Calculated properties

Q: What does ωB97M-V/SMD//B3LYP-D4 with no outer waters give for the aqueous conversion of [Hf(SO4)(OH)2(H2O)3] (distorted octahedral, singlet, ligand bound by 1 sulfuryl O) to [Hf(SO4)(OH)2(H2O)2] (octahedral, singlet, ligand bound by 2 sulfuryl O) (balanced by liquid water; ligand, in any protonation state: sulfate) (remark: not checked against measurements)?
A: The standard free energy change ΔG° at 25 °C is 5.3 kJ mol⁻¹.